Simulation summary

compound  system  theory  remark  result
amorphous Si3N4 with 4.3×10¹⁴ cm⁻² NH2 and 4.3×10¹⁴ cm⁻² NH  reaction Mo(CO)6 → Mo(CO)5* + CO at a full inhibitor layer of hexafluoroacetylacetone (enol) (bound by Hhfac + NH2* → C5HO2F6* + NH3; 1.7 per nm²), in-plane cell area 1.16 nm², pressure of the gas 10 Pa  transition-state theory on rev-vdW-DF2//r2SCAN+rVV10  not checked against measurements; its edge-sharing tetrahedra may be unusually reactive; one patch of a glass that a learned potential made; the slab has a lower form; with estimated vibrations  log10 of net reaction events per site per second at 150 °C, disregarding competing reactions -23.1; log10 of net reaction events per site per second at 250 °C, disregarding competing reactions -18.8; log10 of net reaction events per site per second at 350 °C, disregarding competing reactions -15.8
amorphous SiO2 surface bearing 4.1 OH groups per nm²  reaction OH* + Si(OH)(OtBu)3 → C12H27O4Si* + H2O (Si(OH)(OtBu)3 = tris(tert-butoxy)(hydroxy)silane), in-plane cell area 1.45 nm², pressure of the gas 10 Pa  transition-state theory on r2SCAN+rVV10  this method missed its lab check on sticking probabilities; one patch of a glass that a learned potential made; the slab has a lower form; with estimated vibrations  log10 of net reaction events per site per second at 150 °C, disregarding competing reactions -4.3; log10 of net reaction events per site per second at 250 °C, disregarding competing reactions -2.7; log10 of net reaction events per site per second at 350 °C, disregarding competing reactions -2.8; log10 of net reaction events per site per second at 450 °C, disregarding competing reactions -2.8
amorphous Ta2O5 surface bearing 4.7 OH groups per nm²  reaction C4H9S* + H2O → BuSH + OH* at a full inhibitor layer of butanethiol (bound by BuSH + OH* → C4H9S* + H2O; 3.1 per nm²), in-plane cell area 1.27 nm², pressure of the gas 10 Pa  transition-state theory on rev-vdW-DF2//r2SCAN+rVV10  r2SCAN+rVV10 missed its lab check on layers' densities and losses; one patch of a glass that a learned potential made; the slab has a lower form  log10 of net reaction events per site per second at 150 °C, disregarding competing reactions 3.9; log10 of net reaction events per site per second at 250 °C, disregarding competing reactions 3.3; log10 of net reaction events per site per second at 350 °C, disregarding competing reactions 2.9; log10 of net reaction events per site per second at 450 °C, disregarding competing reactions 2.7
native cobalt oxide, modelled as wurtzite CoO(0001) with 5.7 bridging OH/nm²  reaction OH* + aniline → NHPh* + H2O, in-plane cell area 1.40 nm², pressure of the gas 10 Pa  transition-state theory on optB88-vdW//r2SCAN+rVV10  r2SCAN+rVV10 missed its lab check on sticking probabilities; includes a rearrangement of the surface; this method nearly closes the oxide's gap  log10 of net reaction events per site per second at 150 °C, disregarding competing reactions 0.1; log10 of net reaction events per site per second at 250 °C, disregarding competing reactions 3.2; log10 of net reaction events per site per second at 350 °C, disregarding competing reactions 3.6; log10 of net reaction events per site per second at 450 °C, disregarding competing reactions 3.5